{"compound": "MgHf2CoNi2Sb3", "space_group": "Pnma", "method": "r2SCAN", "atomic volume [Å3/atom]": 17.9}
{"compound": "GaI2SiY2", "space_group": "P3m1", "method": "r2SCAN", "Ep,mid/Ep,max of the three principal plasma energies": 1, "α_sol (flat surface) [%]": 62, "visible light transmittance of a film 200 nm thick [%]": 1, "−ε1/ε2 at 555 nm": 0.00, "reflectivity at 555 nm [%]": 33, "difference in reflectivity between polarization directions at a wavelength of 555 nm [points]": 3}